PtAu in No. 187 (+2.25% equibiaxial strain in (0001), other strain components zero) was studied in DFT (PBEsol) (remark: without LO-TO splitting), where its top optical phonon equals 152 cm-1.
germanium diselenide in No. 205 was studied in DFT (PBEsol), where its density of states within about 0.4 eV of the Fermi level equals 0.164 states/eV per atom.